Q: What does r2SCAN give for an As vacancy near the interface of Al2O3 on cation-terminated In0.5Ga0.5As(001) (7.9 Å into the In0.5Ga0.5As from interface 2, the lower cation-terminated (001) face of In0.5Ga0.5As against Al2O3, at a site bonded to 2 Ga + 2 In) (remark: one site in one model; shallow levels aren't counted)?
A: The stable charge from the valence band maximum to the conduction band minimum of In$_{0.5}$Ga$_{0.5}$As is 1 e.

Task: estimate the RPBE on rescaled r2SCAN geometries result for a free-standing (111) slab, 3.1 nm thick, of Cu (copper) (Fm-3m, cubic) (15 atomic planes, ordered array of 9 F adatoms per nm² on the upper surface).
Answer: electronic density of states D(E$_{F}$) per atom of the conducting material 0.322 states/(eV atom)

Task: estimate the HSE06 ΔSCF on r2SCAN+rVV10 geometries result for an O atom (in a molecule with no bond to the surface; bonded to C; accepting 2 H bonds from O) of intact adsorbed acetylacetone (enol) on α-cristobalite SiO$_{2}$ (101) with silanol number α$_{OH}$ = 4.9 nm⁻² (single silanols) (adsorbed at an areal density of 0.61/nm²) (remark: its lab check passed, but had no case like this).
Answer: O 1s binding energy (referenced to the vacuum level of the adsorbate-free surface, calibrated to one measured line) 537.79 eV and ΔBE(O 1s) vs. the substrate peak -0.16 eV

Q: What does PBEsol on r2SCAN+rVV10 geometries give for a free-standing (001) film of 12 cation layers cut from tetragonal (P42/nmc) ZrO2 (indexed on a 3.6 × 3.6 × 5.2 Å cell, bare) (remark: not checked against measurements)?
A: The surface energy γ (mean of both faces) is 1.4 J m⁻², the energy above the bulk monoclinic (P21/c) polymorph is 261.3 meV per cation, the energy of the parent bulk crystal relative to the bulk monoclinic (P21/c) phase is 78.7 meV per cation and the absolute electrostatic potential energy difference between the vacuum regions on either side of the slab is 0.00 eV.